DFT results

* ordered In0.8Ga0.2Sb (space group Imm2, no. 44), +2.4% biaxial strain in the (001) plane: PBEsol strain energy per atom 6.803 meV/atom, direction-averaged in-plane stress σ_ip (positive for tension) 1.351 GPa